Ge5Pb2Si3 (I-4m2, #119) by DFT (PBEsol) -> V/N 24.9 Å³ per atom
Cs2I6Sn double perovskite, -1.5% [111] uniaxial strain by PET-OMat-S (machine-learned potential) -> strain energy per atom 0.370 meV per atom, stress along the uniaxial loading direction (positive for tension) -0.174 GPa
FeMnNi3Pd3 (P2/m, #10) by MACE-MPA-0 (machine-learned potential) -> bulk modulus B0 167 GPa
HfN2OTi (Cm, #8) by DFT (PBE) -> hole conductivity effective mass (directional harmonic mean) 0.818 mₑ
BiSbI6 (R3) by vdW-DF-cx (remark: doubtful) -> electron effective mass m* 0.52 mₑ
cubic perovskite MgO3Ti by MACE-MPA-0 (machine-learned potential) -> lowest zone-center optical phonon frequency (negative if imaginary) -212.4 cm⁻¹
Mg7ZnO8 (P2/m), +3% biaxial strain in the (010) plane, other dimensions held by PW91 -> theoretical lowest direct band-gap energy E_dir 3.197 eV
Ga2AlAs3 (P63mc) by PBEsol+D3(BJ) -> electron effective mass m* 0.06 mₑ
SrBaRu2O6 (Fm-3m) by DFT (PBE) -> V/N 12.9 Å³ per atom
GeMg2N4Sn (Pc, #7), +2% biaxial (001) strain at constant perpendicular cell length by DFT (PBEsol) -> hole conductivity effective mass (directional harmonic mean) 0.469 mₑ, strain energy per atom 9.637 meV per atom, average of the two in-plane principal stresses (tension taken as positive) 5.993 GPa
O4PaY (I4_1/amd, #141) by MACE-MPA-0+D3(BJ) (machine-learned potential) -> V/N 12.9 Å³ per atom
CGeSn2 (P3m1, #156) by DFT (PBEsol) -> V/N 21.7 Å³ per atom
InN2Sc (P3m1, #156), (0001)-plane biaxial strain: -3% by DFT (r2SCAN) (remark: without LO-TO splitting) -> highest-frequency Γ mode without LO–TO splitting 601 cm⁻¹
In2SeS (R3m) by SevenNet-l3i5+D3(BJ) (machine-learned potential) (remark: without LO-TO splitting) -> highest-frequency Γ mode without LO–TO splitting 263 cm⁻¹
Ge4PbSi2Sn (Fmm2, #42), -4.5% biaxial (001) strain at constant perpendicular cell length by DFT (LDA) -> DOS within ~0.2 eV of EF 0.039 states/eV per atom, strain energy per atom 52.22 meV per atom, average of the two in-plane principal stresses (tension taken as positive) -8.486 GPa
Sc3InAlN5 (R3m) by DFT (r2SCAN) -> V/N 11.1 Å³ per atom
AlCu (P-6m2, #187), -0.75% [0001] uniaxial strain by EAM (force field) -> strain energy per atom 0.455 meV per atom, stress along the uniaxial loading direction (positive for tension) -1.434 GPa
Mo2NbS8W (Pmm2, #25) by GFN1-xTB (tight binding) -> DOS within ~0.4 eV of EF 0.293 states/eV per atom, Voigt–Reuss–Hill shear modulus 23.71 GPa, Hill-averaged Young's modulus 62.05 GPa
NbSi4Ti (F222, #22) by DFT (LDA) (remark: doubtful: it includes the strain energy of another functional's geometry) -> E_f -0.64 eV/atom
LiNbO3 (C2/m, #12), (001)-plane biaxial strain: -0.5% by DFT (PBEsol) -> strain energy per atom 0.709 meV per atom, average of the two in-plane principal stresses (tension taken as positive) -1.311 GPa
BiO8Si2Ta (I-4m2, #119) by HSE06@PBE -> theoretical lowest direct band-gap energy E_dir 3.117 eV
C2NbSi (P3m1, #156) by DFT (PBEsol) -> E_f 0.03 eV/atom
GeN4Si2 (R3m, #160), -1.5% [0001] uniaxial strain by DFT (PBE) -> V/N 8.9 Å³ per atom
CdZnSe2 (P-4m2) by DFT (PBEsol) -> hole conductivity effective mass (directional harmonic mean) 0.167 mₑ